## ScNbVMo (Pm), under uniaxial strain of +2.25% in the [100] direction, other dimensions fixed
vdW-DF-cx results
electronic DOS in a window of about ±0.2 eV centered on the Fermi energy: 1.329 states/eV per atom
Fermi-surface average of vF: 2.705 10⁵ m/s

## ZrVS4 (P-6m2), +1% biaxial strain in (0001), no Poisson relaxation
PBE+D3(BJ) results
electronic DOS in a window of about ±0.2 eV centered on the Fermi energy: 0.344 states/eV per atom
spin polarisation of the electronic states near the Fermi level: -49.97 %
largest local magnetic moment (spin contribution): 0.751 Bohr magnetons
strain energy: 2.376 meV per atom
average in-plane normal stress (+ tensile, − compressive): 1.952 GPa

## Hg2Ga2SSe3 (P3m1), at the lattice parameters of In2Ga2SSe3
PBE+D3(BJ) results
electronic DOS in a window of about ±0.2 eV centered on the Fermi energy: 0.574 states/eV per atom

## ordered AlW0.5Mo0.5 (C2/m), -1% (001) biaxial strain
rev-vdW-DF2 results
electronic DOS in a window of about ±0.2 eV centered on the Fermi energy: 0.527 states/eV per atom
Fermi-surface average of vF: 6.579 10⁵ m/s